formula & symmetry & case & functional & result \\
\hline
AlInAs2 & P3m1 & constrained to the GaAlAs2 lattice & hybrid DFT (HSE06) & mean nearest-neighbour distance 2.438 Å; mean In-site bond distance (CN = 4) 2.514 Å \\
Tb2Ba3O5Cl2 & I4/mmm & (110) plane strained biaxially by +2.4%, remaining dimensions unchanged & DFT-PBEsol & mean nearest-neighbour distance 2.500 Å; shortest Tb nearest-neighbour distance 2.149 Å; longest Tb–X distance (X = first-shell neighbor) 2.245 Å \\